Calculated properties

When tetragonal Mg-Ti-Sn compound Mg2TiSn (P4/mmm) is calculated with r2SCAN meta-GGA, the a is 4.232 angstrom and the length of lattice vector c is 4.408 angstrom.
We ran r2SCAN meta-GGA on rhombohedral ordered AlP0.2As0.2Sb0.6 (R3m) and found that its conduction-band effective mass is 0.16 mₑ.